Calculated properties

When Ba1 Mo4 Sb12 (Im3̄, cubic) is calculated with r²SCAN, the maximum local magnetic moment is 1.87 μ_B, the μ_0M_s is 0.25 T, the Fermi-level spin polarization magnitude is 93 % and the ferromagnetic stabilization energy relative to the lowest competing magnetic order is 38 meV per magnetic atom.